Simulation summary

crystal, space group, method, result
VFe3, "I4/mmm, #139", PET-OMat-S (machine-learned potential), formation enthalpy -0.03 eV per atom
ZrTiSnS6, "R3, #146", r2SCAN+D3(BJ), electron effective mass 0.77 mₑ